Computed values

| crystal | space group | system | functional | result |
|---|---|---|---|---|
| KIrTe2 | P-3m1 | - | optB88-vdW | mean electron effective mass 0.30 m_e |
| ZrSi2CGe2 | Imm2 | +3% biaxial strain in the (100) plane | r2SCAN | lowest optical phonon at the zone centre (negative if imaginary) 60.15 cm⁻¹ |